At the HSE06 on r²SCAN geometries level, an In atom (bonded to 5 O; 2.74 Å from the defect) at an O vacancy (charge +2; the missing O was bonded to 3 In; nearest metals In at 2.3 Å, In at 2.5 Å, In at 2.7 Å, In at 3.2 Å and Ga at 3.5 Å) in amorphous InGaZnO4 generated with a cooling rate of 270 K/ps (remark: such values missed their lab check, which had only other elements; a learned potential made the glass) shows an indium-115 quadrupolar coupling C_Q of -172 MHz.
According to HSE06 on r²SCAN geometries, an In atom (bonded to 6 O; 2.61 Å from the defect) at interstitial H (charge +1; as a hydroxyl; nearest metals In at 2.6 Å, In at 2.6 Å, In at 2.7 Å, In at 3.1 Å and In at 3.3 Å) in amorphous 3:1:2 indium-gallium-zinc oxide (remark: such values missed their lab check, which had only other elements; a learned potential made the glass) has an indium-115 quadrupolar coupling C_Q of 191 MHz.
At the LAK on r²SCAN geometries level, an In atom (bonded to 5 O at 2.04 to 2.18 Å) in amorphous In-Ga-Zn oxide (In:Ga:Zn = 4:2:3) (defect-free, quenched sample 1) (remark: such values missed their lab check, which had only other elements; a learned potential made the glass) shows an indium-115 quadrupolar coupling C_Q of 293 MHz.
At the r2SCAN meta-GGA level, an In atom (bonded to 6 O; 3.84 Å from the defect) at interstitial H (charge +1; as a hydroxyl; nearest metals In at 2.6 Å, In at 2.7 Å, In at 2.7 Å, Ga at 2.9 Å and In at 3.0 Å) in amorphous In-Ga-Zn oxide (In:Ga:Zn = 10:1:1) (remark: such values missed their lab check, which had only other elements; a learned potential made the glass) shows an indium-115 quadrupolar coupling C_Q of 127 MHz and an electric field gradient asymmetry parameter of 0.37.